Simulation summary

compound	case	method	remark	result
Sr3Ti2O7 in the Ruddlesden-Popper structure	I4/mmm space group, no applied stress, a ≤ b in the frame of the ideal RP cell	DFT-LDA	the same calculation in r2SCAN+rVV10 missed its lab check	ratio of the soft-mode dielectric strength to the ionic permittivity along a 0.23; soft-mode fraction of the ionic dielectric tensor component ε_ion,bb 0.23
TiO2:La,F (rutile, 1 La_Ti + 1 F_O in 8 f.u.)	lowest-energy configuration in the search, zero-stress geometry, symmetry P1, a ≤ b along the parent rutile axes	r2SCAN+rVV10	this method missed its lab check; the rutile cell is partly reconstructed; the cell is polar, so this may be a frozen ferroelectric's response; undoped rutile TiO2 comes out much too soft	ratio of the soft-mode dielectric strength to the ionic permittivity along a 0.26; soft-mode fraction of the ionic dielectric tensor component ε_ion,bb 0.22
rutile TiO2 with 2 Gd for Ti and 1 O vacancy in 12 formula units	lowest arrangement found, stress-free, space group P1, the ideal rutile cell's axes a ≤ b	DFT-LDA	the same calculation in r2SCAN+rVV10 missed its lab check; the rutile cell is partly reconstructed; the rutile cell can't hold a distortion that may lower it; the cell is polar, so this may be a frozen ferroelectric's response; undoped rutile TiO2 comes out much too soft	ratio of the soft-mode dielectric strength to the ionic permittivity along a 0.07
Ba3Ti2O7 in the Ruddlesden-Popper structure	(001) film, -2% epitaxial strain, I4/mmm phase, ideal RP cell axes, a ≤ b	r2SCAN+rVV10	this method missed its lab check; r2SCAN+rVV10 missed a lab check of how strain shifts anatase's soft mode	ratio of the soft-mode dielectric strength to the ionic permittivity along a 0.96; soft-mode fraction of the ionic dielectric tensor component ε_ion,bb 0.96
perovskite BaTiO3	stress-free, space group R3m, pseudocubic axes a ≤ b ≤ c	r2SCAN+rVV10	this method missed its lab check; the cell is polar, so this may be a frozen ferroelectric's response	ratio of the soft-mode dielectric strength to the ionic permittivity along a 0.19; soft-mode fraction of the ionic dielectric tensor component ε_ion,bb 0.19
anatase polymorph of TiO2 with 2 O-site vacancies and substitution of 4 Ti by Al per 16 formula units	lowest in energy of the arrangements tried, relaxed to σij = 0, P-1 space group, indexed on the ideal anatase cell with a ≤ b	DFT-LDA	the same calculation in r2SCAN+rVV10 missed its lab check; a lower form of the anatase cell exists	ratio of the soft-mode dielectric strength to the ionic permittivity along a 0.20